DFT results

Compound	Space group	Case	Functional	Calculated min. direct gap [eV]
Al2 As4 Ba2 Mg1	#12	-	LDA	0.550
F6 Hg1 Pb2	#71	(0 0 1) face, 12.2 Å thick layer	HISS+SOC	5.087
N2 O1 Zr2	#139	(1 0 1) face, 11.3 Å thick layer	LDA	2.292
S1 Se4 Sn5	#139	(1 1 0) face, 11.8 Å thick layer	HSE06	1.062